Calculated properties

Formula, Space group, Case, Method, Minimum optical phonon frequency ω_min at the Γ point (imaginary modes negative) [cm⁻¹]
CSe2, P4_2/mnm, at a pressure of 2 GPa, r2SCAN+D3(BJ), 49.93
Fe2Co3In, C2/m, -, PET-OMat-S (machine-learned potential), 118.2